Computed values

* Ag3NbS4 in P-43m, No. 215: r2SCAN+rVV10 isochoric specific heat at 298 K 0.334 J/(g K)
* HgCdS2 in P3m1: r2SCAN+rVV10 isochoric specific heat at 298 K 0.247 J/(g K)
* Ag2MgGeO4 in I-4, No. 82: DFT-r2SCAN isochoric specific heat at 298 K 0.418 J/(g K)
* Fe11O12 in P-1, No. 2: r2SCAN+U isochoric specific heat at 298 K 0.588 J/(g K)
* Sc2Se3 in R-3m, No. 166: r2SCAN+rVV10 isochoric specific heat at 298 K 0.359 J/(g K)
* OsSbSe in P21/c, No. 14: DFT-r2SCAN isochoric specific heat at 298 K 0.179 J/(g K)
* Zn2AlCr3Se8 in R-3m: DFT-r2SCAN isochoric specific heat at 298 K 0.344 J/(g K)
* Tm2Ge2O7 in P41212, No. 92: DFT-r2SCAN isochoric specific heat at 298 K 0.343 J/(g K)
* La2Zr2O5S2 in I4/mmm: DFT-r2SCAN isochoric specific heat at 298 K 0.380 J/(g K)
* Tm2O2(CN2) in P-3m1, No. 164: DFT-r2SCAN isochoric specific heat at 298 K 0.306 J/(g K)
* ZnScCrS4 in Imma, No. 74: DFT-r2SCAN isochoric specific heat at 298 K 0.535 J/(g K)
* C-type Dy2O3: DFT-r2SCAN isochoric specific heat at 298 K 0.272 J/(g K)
* Rb3K2AuBi2 in R-3m, No. 166: r2SCAN+rVV10 isochoric specific heat at 298 K 0.208 J/(g K)
* Cu2AlBSe4 in I-4: DFT-r2SCAN isochoric specific heat at 298 K 0.368 J/(g K)
* Th(HSO4)2(SO4) in P-1, No. 2: DFT-r2SCAN isochoric specific heat at 298 K 0.507 J/(g K)
* TlMnAs3S6 in P31c, No. 159: DFT-r2SCAN isochoric specific heat at 298 K 0.373 J/(g K)